non-crystalline Ga-Zn oxide of metal composition Ga:Zn = 5:1, O atom (bonded to 2 Ga and 1 Zn; 2.58 Å from the defect) at an O vacancy (charge +2; the missing O was bonded to 2 Ga and 1 Zn; nearest metals Ga at 1.8 Å, Zn at 2.4 Å, Ga at 2.5 Å, Ga at 3.2 Å and Ga at 3.5 Å) by LAK on r2SCAN geometries (remark: such values missed their lab check; a learned potential made the glass) → ¹⁷O NMR quadrupolar coupling parameter C_Q 4.23 MHz